First-principles data

ωB97M-V/SMD//B3LYP-D4 predicts that the aqueous oxidation of the Si-H bond of Si(NH2)3-H (a cluster model of hydrogen-rich nitride or polysilazane) by H2O2 (microsolvated by 3 additional H2O, c(etchant) = 1 mol/L, oxidation in multiple steps) (remark: this method missed its lab check; the vibrations don't confirm a saddle) has a ΔG_TS1 relative to the sum of the isolated reactants (Si–O bond making, T = 25 °C) of 55.6 kJ/mol.
DLPNO-CCSD(T)/CBS//B3LYP-D4 plus ωB97M-V/SMD solvation gives Si-Si scission by OH⁻(aq) (Si model cluster: Si(SiH3)2F-SiH3) (3 additional explicit H₂O, etchant at 1 mol L⁻¹, associative reaction path) (remark: this method missed its lab check; in ωB97M-V/SMD it lies below a neighboring minimum, so is no barrier from that side) a Gibbs free energy difference ΔG at 25 °C of transition state 1 (Si-O formation accompanied by H transfer) with respect to the sum of the isolated reactants of 26.9 kJ/mol.
ωB97M-V/C-PCM//B3LYP-D4 gives the aqueous oxidation of the Si-Si bond of Si(SiH3)F2-SiH3 (a cluster model of silicon) by HOCl (3 further explicit waters, etchant at 1 mol/L, multistep oxidation) (remark: this method missed its lab check; in ωB97M-V/SMD it lies below a neighboring minimum, so is no barrier from that side) a Gibbs free energy difference ΔG at 25 °C of transition state 1 (Si-O formation accompanied by H transfer) with respect to the sum of the isolated reactants of 35.9 kJ/mol.
ωB97M-V/SMD//B3LYP-D4 gives the aqueous oxidation of the Si-Si bond of Si(OSiH3)2(SiH3)-SiH3 (a cluster model of silicon under its native oxide) by HO2⁻ (microsolvated by 3 additional H2O, c(etchant) = 1 mol/L, oxidation in multiple steps) (remark: this method missed its lab check; no saddle was found, so a constrained structure stands in for it) a ΔG_TS1 relative to the sum of the isolated reactants (Si–O bond making, T = 25 °C) of 23.5 kJ/mol.
PBE0-D3(BJ)/SMD//B3LYP-D4 gives Ge–Si hydrolysis (cluster: Ge(OH)3-SiH3, model for: SiGe, reagent and solvent: water) (in neat water with 3 additional explicit waters, associative route) (remark: this method missed its lab check; in ωB97M-V/SMD it lies below a neighboring minimum, so is no barrier from that side) a G(TS1) − ΣG(isolated reactants) at 25 °C (Ge–O bond formation and 2 H transfers) of 74.7 kJ/mol and a Gibbs free energy of TS3 (2 H transfers) relative to the separated reactants at 25 °C of 151.9 kJ/mol.
PBE0-D3(BJ)/SMD//B3LYP-D4 predicts that the aqueous oxidation of the Si-Si bond of Si(OH)-Si across the dimer of a nine-atom cage cut from Si(100) and capped with H (a cluster model of silicon) by H2O2 (microsolvated by 3 additional H2O, c(etchant) = 1 mol/L, oxidation in multiple steps) (remark: this method missed its lab check; in ωB97M-V/SMD it lies below a neighboring minimum, so is no barrier from that side) has a Gibbs free energy difference ΔG at 25 °C of transition state 1 (Si-O formation accompanied by H transfer) with respect to the sum of the isolated reactants of 71.3 kJ/mol.
ωB97M-V/C-PCM//B3LYP-D4 predicts that the aqueous oxidation of the Si-H bond of SiH2F-H by H2O2 (3 further explicit waters, etchant at 1 mol/L, multistep oxidation) (remark: this method missed its lab check; no saddle was found, so a constrained structure stands in for it; in ωB97M-V/SMD it lies below a neighboring minimum, so is no barrier from that side) has a ΔG_TS1 relative to the sum of the isolated reactants (Si–O bond making, T = 25 °C) of 21.0 kJ/mol.
r²SCAN-D4/SMD//B3LYP-D4 predicts that borosilicate glass B-O scission by H3PO4 (aqueous, cluster model B(OH)F-OSi(OH)3) (3 additional explicit H₂O, etchant at 1 mol L⁻¹, associative reaction path) (remark: this method missed its lab check; in ωB97M-V/SMD it lies below a neighboring minimum, so is no barrier from that side) has a G(TS1) − ΣG(isolated reactants) at 25 °C (B–O bond formation and 2 H transfers) of 18.5 kJ/mol.
PBE0-D3(BJ)/SMD//B3LYP-D4 predicts that the aqueous cleavage of the Si-F bond of SiF3-F by HO2⁻ (keeping its O-O bond) (3 further explicit waters, etchant at 1 mol/L, associative path) (remark: this method missed its lab check; no saddle was found, so a constrained structure stands in for it) has a ΔG_TS1 relative to the sum of the isolated reactants (Si–O bond making, T = 25 °C) of 22.5 kJ/mol.
PBE0-D3(BJ)/SMD//B3LYP-D4 gives aqueous acid attack by H3O⁺ on cluster-modeled GeO2 (Ge(OH)3-OGe(OH)3) with hydrolytic Ge-O bond rupture (3 additional explicit H₂O, etchant at 1 mol L⁻¹, associative reaction path) (remark: this method missed its lab check; in ωB97M-V/SMD it lies below a neighboring minimum, so is no barrier from that side; probably too high, as the hydronium must stay beside the bond) a ΔG_TS1 relative to the sum of the isolated reactants (Ge–O bond making, T = 25 °C) of 34.0 kJ/mol and a G(TS2) − G(separated reactants) for H transfer at 25 °C of 45.8 kJ/mol.
r²SCAN-D4/SMD//B3LYP-D4 gives the aqueous cleavage of the Si-O bond of Si(OSiH3)F2-OSiH3 (a cluster model of SiO2) by H3PO4 (3 further explicit waters, etchant at 1 mol/L, associative path) (remark: this method missed its lab check; in ωB97M-V/SMD it lies below a neighboring minimum, so is no barrier from that side) a ΔG_TS1 relative to the sum of the isolated reactants (Si–O bond making, T = 25 °C) of 26.5 kJ/mol and a Gibbs free energy change from the isolated reactants to the second transition state (involving 2 H transfers) at 25 °C of 42.5 kJ/mol.
ωB97M-V/C-PCM//B3LYP-D4 gives Si–Ge hydrolysis (cluster: SiH2(GeH3)-GeH3, model for: SiGe, reagent and solvent: water) (in neat water with 3 additional explicit waters, associative route) (remark: this method missed its lab check; in ωB97M-V/SMD it lies below a neighboring minimum, so is no barrier from that side) a G(TS1) − ΣG(isolated reactants) at 25 °C (Si–O bond formation and 2 H transfers) of 116.3 kJ/mol.
r²SCAN-D4/SMD//B3LYP-D4 predicts that Si–Ge hydrolysis (cluster: Si(GeH3)(OH)2-GeH3, model for: SiGe, reagent and solvent: water) (in neat water with 3 additional explicit waters, associative route) (remark: this method missed its lab check; in ωB97M-V/SMD it lies below a neighboring minimum, so is no barrier from that side) has a Gibbs free energy difference ΔG at 25 °C of transition state 1 (Si-O formation accompanied by H transfer) with respect to the sum of the isolated reactants of 56.2 kJ/mol and a free energy of the H-transfer transition state TS3 relative to the isolated reactants at 25 °C of 30.0 kJ/mol.
LC-ωPBE-D3(BJ)/SMD//B3LYP-D4 predicts that the aqueous cleavage of the Si-O bond of Si(CH(CH3)2)(OH)2-OSiH3 (a cluster model of a low-k film or a silane's monolayer) by acid hydrolysis with H3O⁺ (3 further explicit waters, etchant at 1 mol/L, associative path) (remark: this method missed its lab check; in ωB97M-V/SMD it lies below a neighboring minimum, so is no barrier from that side; probably too high, as the hydronium must stay beside the bond) has a G(TS1) − ΣG(isolated reactants) at 25 °C (Si–O bond formation and 2 H transfers) of 95.5 kJ/mol and a G(TS2) − G(separated reactants) for Si–O bond breaking with H transfer at 25 °C of 93.1 kJ/mol.
PBE0-D3(BJ)/SMD//B3LYP-D4 predicts that Ga–N bond cleavage in Ga(OH)2(H2O)-NHGa(OH)2(H2O) (a cluster model of GaN) by HCl in aqueous solution (microsolvated by 3 additional H2O, c(preassociated etchant) = 1 mol/L, entering ligand first adds to the metal center) (remark: this method missed its lab check; no saddle was found, so a constrained structure stands in for it; includes the metal's uptake of water; the metal may hold too few waters; forms with a further bridge, which can be much lower, were left out) has a ΔG_TS1 relative to the sum of the isolated reactants (Ga–Cl bond making, T = 25 °C) of -26.5 kJ/mol.
LC-ωPBE-D3(BJ)/SMD//B3LYP-D4 predicts that the aqueous cleavage of the Si-N bond of Si(NH2)3-NHSiF3 (a cluster model of silicon nitride) by acid hydrolysis with H3O⁺ (3 further explicit waters, etchant at 1 mol/L, associative path) (remark: this method missed its lab check; the vibrations don't confirm a saddle) has a ΔG_TS1 relative to the sum of the isolated reactants (Si–O bond making, T = 25 °C) of 5.4 kJ/mol.
PBE0-D3(BJ)/SMD//B3LYP-D4 gives the wet-etch step in which aqueous F⁻ breaks the Ge-Si bond of the SiGe cluster model GeH(SiH3)(OH)-SiH3 (3 additional explicit water molecules, 1 M etchant, direct pathway without adduct formation) (remark: this method missed its lab check; no saddle was found, so a constrained structure stands in for it) a Gibbs free energy change from the isolated reactants to the first transition state, where the germanium–fluorine bond forms and the germanium–silicon bond breaks, at 25 °C of 139.0 kJ/mol.
r²SCAN-D4/SMD//B3LYP-D4 predicts that Si–N hydrolysis (cluster: Si(OH)3-NHBH2, model for: SiBN, reagent and solvent: water) (in neat water with 3 additional explicit waters, associative route) (remark: this method missed its lab check; in ωB97M-V/SMD it lies below a neighboring minimum, so is no barrier from that side) has a G(TS1) − ΣG(isolated reactants) at 25 °C (Si–O bond formation and 2 H transfers) of 76.6 kJ/mol.
LC-ωPBE-D3(BJ)/SMD//B3LYP-D4 gives the aqueous oxidation of the Si-H bond of Si(SiH3)2F-H (a cluster model of silicon) by HO2⁻ (3 further explicit waters, etchant at 1 mol/L, multistep oxidation) (remark: this method missed its lab check; no saddle was found, so a constrained structure stands in for it) a ΔG_TS1 relative to the sum of the isolated reactants (Si–O bond making, T = 25 °C) of 17.9 kJ/mol.
ωB97M-V/SMD//B3LYP-D4 predicts that the hydrolysis of the Si–H bond of SiF3-H in water (in neat water with 3 additional explicit waters, associative route) (remark: this method missed its lab check; no saddle was found, so a constrained structure stands in for it; in ωB97M-V/SMD it lies below a neighboring minimum, so is no barrier from that side) has a ΔG_TS1 relative to the sum of the isolated reactants (Si–O bond making, T = 25 °C) of 23.3 kJ/mol.
r²SCAN-D4/SMD//B3LYP-D4 gives the solution-phase oxidation by HO2⁻ of the Ge–Si linkage in GeF3–SiH3 (a cluster mimicking SiGe, with water as solvent) (microsolvated by 3 additional H2O, c(etchant) = 1 mol/L, oxidation in multiple steps) (remark: this method missed its lab check; no saddle was found, so a constrained structure stands in for it; in ωB97M-V/SMD it lies below a neighboring minimum, so is no barrier from that side) a Gibbs energy of the first transition state relative to the separated reactants (Si-O forms and Ge-Si breaks, 25 °C) of 7.1 kJ/mol.
r²SCAN-D4/SMD//B3LYP-D4 gives the scission of the Si–O bond in the borosilicate glass model cluster SiF3-OB(OH)2 by aqueous HF2⁻ (3 additional explicit H₂O, etchant at 1 mol L⁻¹, associative reaction path) (remark: this method missed its lab check; no saddle was found, so a constrained structure stands in for it) a ΔG_TS1 relative to the sum of the isolated reactants (Si–F bond making, T = 25 °C) of 10.9 kJ/mol.
PBE0-D3(BJ)/SMD//B3LYP-D4 gives the aqueous oxidation of the Si-Si bond of SiH(OH)2-SiH3 (a cluster model of silicon) by peracetic acid (3 further explicit waters, etchant at 1 mol/L, multistep oxidation) (remark: this method missed its lab check; in ωB97M-V/SMD it lies below a neighboring minimum, so is no barrier from that side) a Gibbs free energy difference ΔG at 25 °C of transition state 1 (Si-O formation accompanied by H transfer) with respect to the sum of the isolated reactants of 57.3 kJ/mol.
PBE0-D3(BJ)/SMD//B3LYP-D4 gives Si–C bond cleavage in the SiC or SiCO cluster model Si(CH2SiH3)2(OH)-CH2SiH3 by F⁻ in aqueous solution (3 additional explicit H₂O, etchant at 1 mol L⁻¹, associative reaction path) (remark: this method missed its lab check; in ωB97M-V/SMD it lies below a neighboring minimum, so is no barrier from that side) a ΔG_TS1 relative to the sum of the isolated reactants (Si–F bond making, T = 25 °C) of 68.9 kJ/mol.
DLPNO-CCSD(T)/CBS//B3LYP-D4 plus ωB97M-V/SMD solvation gives the cleavage of the Si–O bond by aqueous NH2O⁻ in the SiF3-OSiH3 cluster model of SiO2 (3 additional explicit H₂O, etchant at 1 mol L⁻¹, associative reaction path) (remark: this method missed its lab check; no saddle was found, so a constrained structure stands in for it; in ωB97M-V/SMD it lies below a neighboring minimum, so is no barrier from that side) a Gibbs free energy difference ΔG at 25 °C of transition state 1 (Si-N formation accompanied by H transfer) with respect to the sum of the isolated reactants of 36.2 kJ/mol.
ωB97M-V/C-PCM//B3LYP-D4 gives the aqueous cleavage of the Si-O bond of Si(OSi(OH)3)(OH)2-OSi(OH)3 (a cluster model of SiO2) by water (in neat water with 3 additional explicit waters, associative route) (remark: this method missed its lab check; in ωB97M-V/SMD it lies below a neighboring minimum, so is no barrier from that side) a G(TS1) − ΣG(isolated reactants) at 25 °C (Si–O bond formation and 2 H transfers) of 80.7 kJ/mol and a G(TS2) − G(separated reactants) for H transfer at 25 °C of 76.8 kJ/mol.
PBE0-D3(BJ)/SMD//B3LYP-D4 gives Ge-Ge scission by H2O(l) (Ge model cluster: Ge(GeH3)2(OH)-GeH3) (direct mechanism in pure water, no adduct, 3 extra explicit H2O) (remark: this method missed its lab check; no saddle was found, so a constrained structure stands in for it) a Gibbs free energy change from the isolated reactants to the first transition state, where the germanium–oxygen bond forms and the germanium–germanium bond breaks, at 25 °C of 145.5 kJ/mol.
ωB97M-V/SMD//B3LYP-D4 predicts that NH3-facilitated water attack on cluster-modeled SiGe (GeH2(SiH3)-SiH3) with Ge-Si bond rupture in an aqueous medium (3 additional explicit water molecules, 1 M etchant, direct pathway without adduct formation) (remark: this method missed its lab check; no saddle was found, so a constrained structure stands in for it) has a ΔG_TS1 vs. isolated reactants (Ge-O forms, Ge-Si breaks, H transfer, 25 °C) of 153.9 kJ/mol.
ωB97M-V/C-PCM//B3LYP-D4 gives the aqueous-phase reaction of H2O with Si(OH)3-SiH3 (Si cluster model) that breaks the Si-Si bond (in neat water with 4 additional explicit waters, associative route) (remark: this method missed its lab check; in ωB97M-V/SMD it lies below a neighboring minimum, so is no barrier from that side) a ΔG_TS1 relative to the sum of the isolated reactants (Si–O bond making, T = 25 °C) of 54.1 kJ/mol.
PBE0-D3(BJ)/SMD//B3LYP-D4 predicts that the aqueous Si-Si cleavage reaction between HF and the SiH(SiH3)(OH)-SiH3 cluster model of silicon (3 additional explicit H₂O, etchant at 1 mol L⁻¹, associative reaction path) (remark: this method missed its lab check; in ωB97M-V/SMD it lies below a neighboring minimum, so is no barrier from that side) has a G(TS1) − ΣG(isolated reactants) at 25 °C (Si–F bond formation and 2 H transfers) of 59.7 kJ/mol.
r²SCAN-D4/SMD//B3LYP-D4 predicts that the aqueous cleavage of the Si-H bond of Si(GeH3)2(SiH3)-H (a cluster model of SiGe) by HF (3 further explicit waters, etchant at 1 mol/L, associative path) (remark: this method missed its lab check; in ωB97M-V/SMD it lies below a neighboring minimum, so is no barrier from that side) has a G(TS1) − ΣG(isolated reactants) at 25 °C (Si–F bond formation and 2 H transfers) of 75.5 kJ/mol.
LC-ωPBE-D3(BJ)/SMD//B3LYP-D4 predicts that the aqueous cleavage of the Si-O bond of Si(OH)2-O in the ring Si(OH)2O(Si(OH)2O)2 (a cluster model of strained SiO2) by water (in neat water with 3 additional explicit waters, associative route) (remark: this method missed its lab check; in ωB97M-V/SMD it lies below a neighboring minimum, so is no barrier from that side) has a G(TS1) − ΣG(isolated reactants) at 25 °C (Si–O bond formation and 2 H transfers) of 70.2 kJ/mol.